Compound; Case; Functional; Remark; Change in adsorption energy from the clean surface (positive if weaker) [eV]
Rh(CH₂CHCH₂)₃ on CH₂CHCH₂/Rh(111) at a precoverage of 1.9 CH₂CHCH₂/nm²; 1.57 nm² cell; rev-vdW-DF2; "this method missed its lab check on clean surfaces; it may split as it lands; it binds differently on the clean surface"; 0.20